HSE06 gives Ir1 Nb4 Ti4 (I4/mmm, no. 139) an electronic density of states near the Fermi level (within about 0.2 eV) of 1.057 states/eV per atom.

PBEsol predicts that the (100) surface of NbIr (Pmma) (13.7 Å film) has an electronic density of states near the Fermi level (within about 0.2 eV) of 0.640 states/eV per atom.

r2SCAN+rVV10 gives B1 Ni6 Y2 (Fm$\bar{3}$m, no. 225) (remark: doubtful: the average over energy may be far from the value at the Fermi level itself, and can even change the other way) an electronic density of states near the Fermi level (within about 0.2 eV) of 0.685 states/eV per atom.

PBEsol predicts that the (10$\bar{1}$0) Ba1 In1 Pt2 surface (P6$_{3}$/mmc, no. 194) (t$_{film}$ = 4.0 Å) (remark: doubtful) has an electronic density of states near the Fermi level (within about 0.2 eV) of 0.782 states/eV per atom.

r2SCAN predicts that the (010) N3 Sc1 Ti2 surface (Immm, no. 71) (t$_{film}$ = 8.6 Å) has an electronic density of states near the Fermi level (within about 0.2 eV) of 0.333 states/eV per atom.

HSE06 predicts that the (001) Ca1 Ga4 Ir1 surface (Pmma, no. 51) (t$_{film}$ = 6.9 Å) has an electronic density of states near the Fermi level (within about 0.2 eV) of 0.712 states/eV per atom.

r2SCAN predicts that Co2 Hf1 Sc1 (P4/mmm, no. 123) has an electronic density of states near the Fermi level (within about 0.2 eV) of 0.349 states/eV per atom, an average electron speed at the Fermi level of 5.736 10⁵ m/s, a spin polarization ratio near the Fermi energy of 58.76 % and a maximum spin magnetic moment on a single atom of 1.196 μB.

HSE06 gives the (010) Pt5 Rh6 Ta1 surface (Cmmm, no. 65) (t$_{film}$ = 5.8 Å) an electronic density of states near the Fermi level (within about 0.2 eV) of 0.792 states/eV per atom.

r2SCAN+rVV10 predicts that the (001) surface of Ru2Si (C2/m) (21.7 Å film) has an electronic density of states near the Fermi level (within about 0.2 eV) of 0.642 states/eV per atom.

r2SCAN predicts that the (10$\bar{1}$1) Ba1 Ga2 Ge2 surface (P$\bar{3}$m1, no. 164) (t$_{film}$ = 10.0 Å) has an electronic density of states near the Fermi level (within about 0.2 eV) of 0.101 states/eV per atom.

r2SCAN+rVV10 gives the (311) L12 ScRh$_{3}$ surface (t$_{film}$ = 7.0 Å) an electronic density of states near the Fermi level (within about 0.2 eV) of 0.990 states/eV per atom.

optB86b-vdW gives the (100) surface of La2Rh2Pd (P4/mbm) (11.0 Å film) an electronic density of states near the Fermi level (within about 0.2 eV) of 0.405 states/eV per atom.

PBEsol+SOC predicts that the (110) Cr1 Mo3 Nb4 surface (P4/mmm, no. 123) (t$_{film}$ = 4.5 Å) has an electronic density of states near the Fermi level (within about 0.2 eV) of 1.403 states/eV per atom, a maximum spin magnetic moment on a single atom of 1.352 μB and a highest atom-resolved orbital moment m$_{L}$ in absolute value of 0.017 μB.

PBEsol predicts that the (11$\bar{2}$0) Ag4 Al1 Cu3 surface (R3m, no. 160) (t$_{film}$ = 7.0 Å) has an electronic density of states near the Fermi level (within about 0.2 eV) of 0.274 states/eV per atom.

PBEsol predicts that the (100) Ru1 Ta5 surface (C2/m, no. 12) (t$_{film}$ = 9.7 Å) has an electronic density of states near the Fermi level (within about 0.2 eV) of 1.061 states/eV per atom.

LDA gives a (100) film of La3Pd (about 7 Å thick, with Y for the outermost La) an electronic density of states near the Fermi level (within about 0.2 eV) of 1.195 states/eV per atom.